Simulation summary

Mg2TaN3 in C2/m was studied in r2SCAN meta-GGA, where its high-frequency dielectric constant equals 7.31, its lowest zone-center optical phonon frequency equals 36 1/cm, its highest zone-centre vibrational frequency including the LO shift equals 734 1/cm and its average frequency of the IR-active modes equals 167 1/cm.
Within r2SCAN+rVV10, PdSe<sub>2</sub>Tl<sub>2</sub> in Pbam is found to have a volume of 25.4 Å3/atom.
AcO<sub>3</sub>Sc in Imma was studied in r2SCAN meta-GGA, where its calculated Kane parameter E<sub>p</sub> for the transition across the lowest direct bandgap equals 0.08 eV.
LiCa2CuSb4 in P-4m2 (wavelength: 633, thickness: 10) was studied in GGA-PBEsol, where its lowest principal plasma energy equals 2.92 eV, its width of the transparency window above the lowest plasmon equals 0.00 eV, its reflectance (633 nm) equals 63 %, its Q<sub>LSP</sub> (−ε′/ε″) at 633 nm equals 1.20, its CIELAB lightness equals 75 and its a* value equals 9.
CsCuSe<sub>3</sub>Zr in Cmcm (gap: own, wavelength: 589, thickness: 500) was studied in r2SCAN+rVV10 with independent particles and r2SCAN+rVV10's gap, at long wavelengths, where its independent-particle refractive index in the long-wavelength limit equals 3.06 and its IPA birefringence Δn(0) in the static limit equals 0.740.
AuLi<sub>2</sub>P in P6<sub>3</sub>/mmc was studied in DFT-LDA, where its absorption length at 30.4 nm (TDDFT) equals 24.7 nm, its absorption length at 58.4 nm (TDDFT) equals 19.7 nm, its TD-DFT reflectivity R at λ = 30.4 nm equals 0.30 %, its TD-DFT reflectivity R at λ = 58.4 nm equals 5.2 % and its ratio of the absorption depth at 30.4 nm to that at 58.4 nm equals 1.3.
Within r2SCAN+rVV10, CuLaSe<sub>2</sub> in P2<sub>1</sub>/c (temperature: 300) is found to have a r2SCAN Boltzmann-transport lattice thermal conductivity κ<sub>l</sub> along the best-conducting direction at room temperature of 1.80 W/m·K, an average lattice thermal conductivity κ<sub>L</sub> at room temperature without isotope scattering (Boltzmann transport equation, r2SCAN) of 1.56 W/m·K, a four-phonon (4ph) share of scattering among the phonons responsible for heat transport at room temperature from the Peierls–Boltzmann equation in r2SCAN of 13 % and a MFP below which phonons contribute 50% of κ<sub>lat</sub> at room temperature (r²SCAN, BTE) of 28.5 nm.
NaPSSi in I2<sub>1</sub>2<sub>1</sub>2<sub>1</sub> was studied in HSE06 hybrid DFT, where its calculated electronic band gap equals 2.51 eV.
Within r2SCAN meta-GGA, AuLiMg<sub>2</sub> in P6<sub>3</sub>/mmc is found to have a net magnetic moment μ of 0.00 μB/atom.
N<sub>3</sub>OP<sub>2</sub>Tl in Ima2 was studied in r2SCAN meta-GGA, where its volume equals 13.5 Å3/atom.
Within HSE06 hybrid DFT, CsO<sub>6</sub>Te<sub>2</sub>Y in P2<sub>1</sub>/c is found to have a calculated minimum direct energy gap of 4.68 eV.
Within vdW-DF3-opt2, dimercury(I) monofluorophosphate in Cm is found to have a density of 6.60 g/cm³ and an energy above the convex hull of competing phases of 60 meV/atom.
lithium zinc antimonide in F-43m was studied in r2SCAN meta-GGA, where its density equals 5.28 g/cm³, its energy above the convex hull of competing phases equals -48 meV/atom and its atomisation energy per atom equals 2.32 eV atom⁻¹. In experiments on LiZnSb (GaGeLi type, P63mc), the density is 5.222 g/cm³.
Ba3Br4Cl4 in C2/m was studied in r2SCAN+rVV10, where its volume equals 32.8 Å3/atom.
S<sub>3</sub>SbTl<sub>3</sub> in R3m was studied in r2SCAN+rVV10, where its density equals 7.13 g/cm³, its energy above the convex hull of competing phases equals -8 meV/atom and its atomisation energy per atom equals 3.15 eV atom⁻¹.
Within optB86b-vdW, AsBrS in Ama2 is found to have a volume of 29.9 Å3/atom.